Computed values

VNbO₄ [Pmma] by HISS (remark: doubtful) -> calculated largest energy gap near the Fermi level 2.644 eV
iron disilicide [P4/mmm], Co(Si) defect, 1 out of 16 by DFT (PBEsol) -> substitution energy 0.87 eV
β-As2Te3 [R-3m], Cr substituting for Te (3-fold site), 1 in 21 by r2SCAN+rVV10 -> substitution energy 0.61 eV
Zr₂WCr₂Mo [C2/m] by rSCAN (remark: doubtful: it includes the strain energy of another functional's geometry) -> enthalpy of mixing ΔH_mix from the R3̄m end members Zr₂WMo₃ and Zr₂WCr₃ 9.805 meV/atom
B3PAsSb [Cm], (010) surface, 8.5 Å film by SCAN -> ionization potential (IP) 5.53 eV
GaB₃N₃P [P3m1], (112̄0)-oriented surface, 4.3 Å thin film by HSE12s -> ionization potential (IP) 5.50 eV
IrBiP [P2₁/c] by DFT (r2SCAN) -> shortest nearest-neighbor distance 2.347 angstrom
alpha-quartz SiO2 [P3221], Cd substituting for Si, 1 in 18 by vdW-DF-cx -> total magnetic moment per cell 2 μ_B, largest atomic spin magnetic moment 0.356 μ_B
MgIn₄Ga₄ [I4/mmm], (001)-oriented surface, 9.4 Å thin film by DFT (r2SCAN) (remark: doubtful) -> DOS within ~0.2 eV of EF 0.323 states/eV per atom
CoPtCu [P4mm], (110)-oriented surface, 3.8 Å thin film by DFT (r2SCAN) -> DOS within ~0.2 eV of EF 0.632 states/eV per atom, spin polarization P close to the Fermi level -45.07 %, largest atomic spin magnetic moment 2.215 μ_B
Au₄Al [Cmmm], (010)-oriented surface, 4.9 Å thin film by DFT (PBEsol) -> DOS within ~0.2 eV of EF 0.330 states/eV per atom
ordered Ba₀.₅Sr₀.₅Te [R3̄m] by DFT (r2SCAN) -> cell volume per atom 40.8 A^3/atom